La6Ga2NF in Fm-3m; r2SCAN+rVV10; principal EFG component Vzz at the F site: 0.00 ×10²¹ V/m²
CHf5N4 in R-3m; r2SCAN meta-GGA; principal EFG component Vzz at the C site: 0.37 ×10²¹ V/m²; quadrupole asymmetry parameter for carbon: 0.00